r2SCAN+rVV10 predicts that a substitutional Al impurity at the Zn site (Al$_\text{Zn}$) in cubic As1 Ni1 Zn1 (F$\bar{4}$3m) (1 in every 8 substituted) has a substitution energy of -0.79 eV.